Simulation summary

| Formula | Space group | System | Theory | Remark | Result |
|---|---|---|---|---|---|
| Fe-Co-Rh compound Fe13Co2Rh5 | I4/mmm | - | DFT (r2SCAN) | - | heat of formation -0.18 eV/atom |
| Ru2O5 | Cmmm | - | DFT (r2SCAN) | - | volume 12.6 A^3/atom |
| cesium niobium vanadium sulfide (Cs2NbVS5) | Cm | (111) face | DFT (r2SCAN) | - | surface energy σ 0.16 J m-2 |
| TlAgRhMo2O3(PO4)3 | P21/m | - | r2SCAN+U | - | maximum magnetic moment on an individual atom 0.44 μB; magnetisation μ_0M 0.00 T; min(E_non-FM) − E_FM -69 meV per magnetic atom |
| barium phosphide (Ba3P4) | Fdd2 | - | diffusion Monte Carlo on cohesion (with LDA's fixed nodes, against r2SCAN) | - | DMC correction to the cohesive energy -0.14 eV/atom |
| Sr-Pd-Bi compound Sr2Pd3Bi4 | I4/mmm | - | a learned potential, on a structure that the potential relaxed and DFT didn't | - | mean atomic volume of the structure optimised with a machine-learned potential and not with DFT 25.95 A^3/atom; MLIP formation energy (MLIP-relaxed structure, no DFT relaxation) -0.630 eV/atom; MLP-predicted formation energy with respect to competing phases for a structure relaxed by the MLP only, without DFT 24 meV/atom |
| silver bismuth iron oxide (Ag3BiFe4O12) | Im-3 | (110) face | DFT (r2SCAN) | may be polar | surface energy σ 0.96 J m-2 |
| NiPd6Se4 | P21212 | double counting: fixed, bands: pbesol, kelvin: 600 | PBEsol+DMFT at 600 K with a fixed double counting | - | minimum of the magnetic-ion character at the VBM and at the CBM (DMFT, 0 if gapless or if the gap is set by a wide band) 0.00 % |
| Ni-Cu-Cd-Zn compound NiCuCd2Zn2 | C2/m | - | r2SCAN+rVV10 | - | heat of formation -0.10 eV/atom |
| dysprosium manganese silicide (Dy2Mn3Si5) | P4/mnc | - | DFT (r2SCAN) | - | volume 15.4 A^3/atom |
| lanthanum copper oxide (LaCuO3) | R-3c | - | spin-polarised G0W0 from HSE06 | - | height of the lowest empty d state above the conduction band bottom from one-shot GW on top of HSE06 0.00 eV |
| Co-Ni compound CoNi2 | Pnma | - | DFT (r2SCAN) | - | modulus of rigidity (G) 94 GPa; E 248 GPa |
| niobium iron germanide (NbFeGe) | Pnma | - | DFT (r2SCAN) | - | net magnetic moment μ 0.00 μB/atom |
| cobalt platinum iridium telluride (CoPt2IrTe6) | P2/m | - | r2SCAN+rVV10 | - | heat of formation -0.34 eV/atom |
| TiIr2O6 | Pbcn | - | DFT (r2SCAN) | - | heat of formation -1.64 eV/atom |
| scandium tin boride (Sc2SnB2) | Cmmm | spin polarization neglected | DFT (r2SCAN) | - | heat of formation -0.64 eV/atom |
| nickel gold zirconium oxide (NiAu2ZrO4) | Pm | - | r2SCAN+U | - | heat of formation -1.73 eV/atom |
| Li-Fe-Rh-Ga compound LiFeRh4Ga6 | C2/m | - | DFT (r2SCAN) | - | heat of formation -0.54 eV/atom |
| cesium lithium silicide (Cs7LiSi8) | Pa-3 | - | DFT (r2SCAN) | - | net magnetic moment μ 0.00 μB/atom |
| BeB4O6(OH)2 | P21 | - | DFT (r2SCAN) | - | volume 6.9 A^3/atom |
| Ba4Zn3Fe2Si3O16 | P21 | - | DFT (r2SCAN) | - | maximum magnetic moment on an individual atom 3.49 μB; magnetisation μ_0M 0.00 T; min(E_non-FM) − E_FM -362 meV per magnetic atom |
| LiMnP | P-62m | - | DFT (r2SCAN) | - | volume 14.3 A^3/atom |
| barium copper oxide (BaCu2O3) | Fddd | - | r2SCAN+U | - | density ρ 6.01 g/cc |
| nickel molybdenum chloride (NiMoCl6) | R-3 | u: 6.5, double counting: following, kelvin: 600 | PBEsol+DMFT at 600 K with U = 6.5 eV | - | minimum of the magnetic-ion character at the VBM and at the CBM (DMFT, 0 if gapless or if the gap is set by a wide band) 0.00 % |